Simulation summary

Ga2O3 [C2/m], β-gallia-type structure, axes b < c < a, β = 104°, in shear on (100) along [00-1], other stresses relaxed; r2SCAN meta-GGA; shear-induced dilatation at 1.4% shear strain: 0.0 %; shear-induced dilatation at 3.5% shear strain: 0.1 %; shear-induced dilatation at 7% shear strain: 0.1 %; shear-induced dilatation at 10.5% shear strain: 0.2 %; shear-induced dilatation at 14% shear strain: 0.3 %; shear-induced dilatation at 17.5% shear strain: 0.5 %
reaction Al(CH3CH(CH2)CH3)2(acac)* → Al(CH3CH(CH2)CH3)(acac)* + CH3CH(CH2)CH3* on Al-terminated RuAl(100), acac: acetylacetonate; optB88-vdW//rev-vdW-DF2 (remark: this method puts whole depositions too far uphill); reaction energy with each species adsorbed separately: -0.10 eV